Task: estimate the HSE06 result for Mn3Co4Sn (I4/mmm) (remark: doubtful).
Answer: average volume per atom 14.2 Å^3/atom